Simulation summary

[r2SCAN+rVV10] O dangling bond (backed by two Hf) near the interface of amorphous HfO₂ on monolayer MoS₂, 1.4 Å into the amorphous HfO2 from interface 2 (remark: one site in one model; one charge is only metastable; the same calculation in HSE06 missed its lab check): trap energy above the valence band of 1L MoS₂, +1/0 transition = -0.27 eV
[HSE06+D3(BJ)] an O dangling bond (backed by one Si) near the interface of amorphous SiO2 on monolayer MoS2, 1.1 Å into the amorphous SiO2 from interface 1 (remark: one site in one model; a metastable level; this method missed its lab check): trap energy above the valence band of 1L MoS₂, 0/-1 transition = 0.14 eV